Calculated properties

When tetrakis(dimethylamido)titanium adsorbed on a full inhibitor layer of bis(dimethylamino)dimethylsilane (bound by SiMe2(NMe2)2 → SiC6H17N2* + ½ H2; 1.9 per nm²) on bare Ru(0001) (1.57 nm² cell) is calculated with rev-vdW-DF2//r2SCAN+rVV10 (remark: not checked against measurements), the adsorption energy of the intact molecule, negative when bound is -0.54 eV. We ran optB88-vdW//r2SCAN+rVV10 on Mo(CO)6 adsorbed on a full inhibitor layer of aniline (bound by aniline → C6H6N* + ½ H2; 2.0 per nm²), less one molecule per cell, on clean tungsten (110) surface (1.48 nm² cell) (remark: not checked against measurements; the adsorbed molecule has taken so much charge that it has all but reacted) and found that its adsorption energy of the intact molecule, negative when bound is -4.59 eV. When H2 adsorbed on amorphous SiO2 with 4.1 OH per nm², carrying the product of O-H* + Mo(cht)(CO)3 → O-Mo(CO)3(cht·H)* (1.45 nm² cell) is calculated with HSE06-D3(BJ)//r2SCAN+rVV10 (remark: not checked against measurements; one patch of a glass that a learned potential made; the slab has a lower form), the adsorption energy of the intact molecule, negative when bound is -0.17 eV. When (2,4-dimethylpentadienyl)(ethylcyclopentadienyl)ruthenium adsorbed on bare TiN(100) (1.16 nm² cell) is calculated with RPBE//r2SCAN+rVV10 (remark: not checked against measurements; its electronic state is in doubt), the adsorption energy of the intact molecule, negative when bound is 0.57 eV. When tricarbonyl(2,3-dimethylbutadiene)ruthenium adsorbed on amorphous HfO2 with 6.7 OH per 100 Å² of surface (1.19 nm² cell) is calculated with optB88-vdW//r2SCAN+rVV10 (remark: not checked against measurements; one patch of a glass that a learned potential made), the adsorption energy of the intact molecule, negative when bound is -1.19 eV. When RuO4 adsorbed on a full inhibitor layer of pyrrole (bound by pyrrole → C4H4N* + ½ H2; 4.0 per nm²), less one molecule per cell, on clean copper (111) surface (1.48 nm² cell) is calculated with r2SCAN+rVV10 (remark: not checked against measurements), the adsorption energy of the intact molecule, negative when bound is -3.55 eV. When WF6 adsorbed on a full inhibitor layer of aniline (bound by aniline + OH* → C6H6N* + H2O; 4.5 per nm²) on amorphous Al2O3 with 7.2 OH per 100 Å² of surface (1.11 nm² cell) is calculated with r2SCAN+rVV10 (remark: not checked against measurements; one patch of a glass that a learned potential made; the slab has a lower form), the adsorption energy of the intact molecule, negative when bound is -0.31 eV. We ran optB88-vdW//r2SCAN+rVV10 on H2O adsorbed on a full inhibitor layer of HCOOH (bound by HCOOH + NH2* → CHO2* + NH3; 4.3 per nm²) on amorphous Si3N4 with 4.3×10¹⁴ cm⁻² NH2 and 4.3×10¹⁴ cm⁻² NH (1.16 nm² cell) (remark: r2SCAN+rVV10 missed its lab check on layers' densities and losses; one patch of a glass that a learned potential made; the slab has a lower form) and found that its adsorption energy of the intact molecule, negative when bound is -0.51 eV.